DFT (r2SCAN) predicts that TlUF6 (space group R-3m) has an E_form of -3.39 eV atom⁻¹.
DFT-PBEsol gives SrAl2ThO6 (space group I4/mmm, no. 139) a density of 7.29 g/cm^3.